Simulation summary

| Formula | System | Functional | Remark | Et − Ev (+1/0), Si0.5Ge0.5 [eV] |
|---|---|---|---|---|
| a regular Si-Si bond with added N near the interface of SiO2 on Si0.5Ge0.5(001) strained to Si | 1.6 Å into the Si0.5Ge0.5 from interface 1 | TASK | one site in one model; a metastable level in HSE06; the defect moves or rebonds away from this site; its rebonding leaves an atom further out short of a bond; the same calculation in HSE06 missed its lab check | 0.32 |